Calculated properties

| compound | space group | case | functional | remark | result |
|---|---|---|---|---|---|
| AlBN2 | R3m | neutral Al monovacancy, supercell size: 64 atoms | r2SCAN | - | total spin magnetic moment of the cell 2.999 μ_B; maximum local spin moment 0.615 μ_B |
| CdZn3S3Se | Pmm2 | neutral S monovacancy (site 2 of 3), supercell size: 32 atoms | r2SCAN+D3(BJ)-ATM | - | theoretical max. energy gap near E_F 2.129 eV; theoretical energy separation between the highest filled and lowest empty states 2.129 eV |
| BaSnZnSb2 | Cmc21 | - | PBEsol | - | electronic density of states near the Fermi level (within about 0.4 eV) 0.193 states/eV per atom |
| CaCu4Zn4 | - | (101)-cut slab, slab thickness of about 11 Å, indexed in the ordered cell, Cu atoms nearest the surface replaced with Mn | PBEsol | - | vacuum work function 4.0 eV |
| Ru2RhCo2Al5 | Pm | - | PET-OMat-S (machine-learned potential) | - | arithmetic mean of the Voigt and Reuss shear moduli 110.3 GPa; E_VRH 276.0 GPa; highest Γ-point phonon frequency of the simulation cell 395.1 cm^-1; mixing enthalpy with respect to P2/m Ru3Co2Al5 and P2/m Rh3Co2Al5 -19.37 meV atom⁻¹; VRH Poisson's ratio 0.252; longitudinal wave velocity of the polycrystalline aggregate 6.780 km/s |
| WMoS2Te2 | P21/m | I substituting for S (next to 3 W), sublattice concentration 1/8 | rVV10 | - | energy of substitution 0.7 eV |
| Co8Li3ZnGe4 | I4/mmm | - | PBEsol+DMFT | - | highest long-lived on-site d-electron moment in the paramagnetic (PM) phase 0.139 μ_B; maximum instantaneous local moment of a d shell 1.364 μ_B; effective mass enhancement 1.478 |
| Ba2AgZn4Al3 | P-4m2 | Pb substituting for Ag, 1 in 4 | r2SCAN+rVV10 | - | electronic density of states near the Fermi level (within about 0.4 eV) 0.480 states/eV per atom |
| Ga3Al5PAs7 | Pm | neutral native Ga interstitial, relative to the pure elements, supercell of 32 atoms | HSE06 | doubtful: it includes the strain energy of another functional's geometry | ΔE_f 3.6 eV |
| YSc3Al4O12 | Pm | - | rMS-RPBEl | doubtful | electron band mass 3.53 m_e |
| BaAg4Zn | P-6m2 | - | r2SCAN+SOC | - | electronic density of states near the Fermi level (within about 0.4 eV) 0.383 states/eV per atom |
| Ni3PdAu3In2 | Cm | - | r2SCAN | - | mass density 13.23 g/cm³; average nearest-neighbor distance 2.696 Å; length of lattice vector a 8.394 Å; b lattice parameter 4.048 Å; length of lattice vector c 8.346 Å; conventional unit cell angle β 102.5 degrees |
| Pd8SbTe2 | C2/m | - | optPBE-vdW | - | theoretical band gap 0.0 eV |
| Hf3Si3N8 | C2 | In substituting for Si (site 2 of 2), sublattice concentration 1/6 | LDA | doubtful: it includes the strain energy of another functional's geometry | energy of substitution 2.5 eV |
| Ba2ZnSi2O7 | C2/c | H substituting for O (site 4 of 4), sublattice concentration 1/14 | HSE06 | - | energy of substitution 6.1 eV |
| Ta2WMn(110) | Fm-3m | slab thickness = 11.1 Å | PBEsol | - | surface energy σ 3.1 J/m2 |